DFT results

At the DFT (PBEsol) level, a vanadium atom occupying a Zr lattice site in monoclinic ZrSi$_2$ (C2/c) (1 of 10 replaced) shows a ΔE$_{sub}$ of 1.8 eV.

At the DFT-LDA level, Al$_{\mathrm{Mg}}$ in orthorhombic La$_4$Mg$_3$ (Cmmm) (1 of 12 replaced) (remark: doubtful: it includes the strain energy of another functional's geometry) shows a ΔE$_{sub}$ of -0.5 eV.

According to PET-MAD-S 1.6 (machine-learned potential), Mo$_{\mathrm{V}}$ in L12 Co$_3$V (1 of 8 replaced) has a ΔE$_{sub}$ of 0.8 eV.

At the HSE06 hybrid DFT level, Bi substituting for Ge (next to 3 Ge and 1 Si) in GeSi3 (Pm) (1 in 8) (remark: doubtful: it includes the strain energy of another functional's geometry) shows a ΔE$_{sub}$ of 1.7 eV.